Simulation summary

formula; symmetry; case; functional; work function φ [eV]; experiment
Mo3ZrN6; Pmn2_1, no. 31; (010) facet; r²SCAN; 6.98; -
ScC; Pnma, no. 62; (112) facet; r²SCAN; 3.51; -
Au4Ag2Pt3; C2/m, no. 12; (201) facet; r2SCAN+rVV10; 5.25; -
Ag3Cl4; R-3m, no. 166; (0001) facet; r2SCAN+rVV10; 7.30; -
Al2Zr; Fd-3m, no. 227; (110) facet; r²SCAN; 4.19; -
Ta3TiSi2; P2_1/m, no. 11; (20-1) facet; r²SCAN; 4.14; -
AlHg2Pd2; Cmmm, no. 65; (131) facet; r²SCAN; 4.34; -
Zr3Pd4P3; Pnma; (201) surface; r²SCAN; 3.83; -
CaBa2CsGe4; Pmmn, no. 59; (001) facet; r²SCAN; 1.06; -
W2Ti3NaN6; R-3m, no. 166; (0001) facet; r²SCAN; 2.30; -
YBaGe; Pnma, no. 62; (001) facet; r²SCAN; 2.17; -
InZr2; P6_3/mmc, no. 194; (21-30) facet; r²SCAN; 3.94; -
Sn2CaBa; P2_1/m, no. 11; (001) facet; r²SCAN; 2.00; -
Zr3Ga; Pmma; (118) surface; r²SCAN; 4.04; -
CuSc2Si2; P4/mbm, no. 127; (211) facet; r²SCAN; 3.90; -
Tc2Mo2C3; P6_3/mmc, no. 194; (10-13) facet; GGA-PBEsol; 4.52; -
In2Ni2Ge; P-3m1, no. 164; (01-12) facet, spin-paired calculation; r²SCAN; 4.46; -
Cu3MnP2; R-3m, no. 166; (01-15) facet; r²SCAN; 4.88; -
WY2C2; C2/c, no. 15; (10-1) facet; r²SCAN; 3.07; -
Sn3Te; P4/mmm, no. 123; (100) facet; r2SCAN+rVV10; 3.90; -
ZnCuMg; Imma, no. 74; (031) facet; r²SCAN; 3.82; -
Sn4Cu4Zr3; I-42m, no. 121; (100) facet; r²SCAN; 4.21; -
RuSrSi; P4/nmm, no. 129; (001) facet; r²SCAN; 2.62; -
Nb2ScO6; P2_1/c, no. 14; (11-1) facet; r²SCAN; 4.41; -
Fe3Te4; I-42m; (001) surface; r²SCAN; 5.22; -
Pd3IrY3; R-3, no. 148; (3-2-12) facet; r²SCAN; 3.47; -
MoTi; Pm-3m, no. 221; (310) facet; r²SCAN; 3.72; -
Al13Ti5Sc2; P4/mmm, no. 123; (113) facet; r²SCAN; 4.10; -
HfN; P6_3/mmc, no. 194; (10-12) facet; r²SCAN; 3.59; HfN (Fm-3m): work function 3.7 eV
Cu3PTe4; I-42m, no. 121; (001) facet; r2SCAN+rVV10; 4.73; -
Ru5Pd2; R-3m; (0001) surface; r²SCAN; 5.00; -
ScLuAs2; R-3m, no. 166; (10-14) facet; r²SCAN; 4.23; -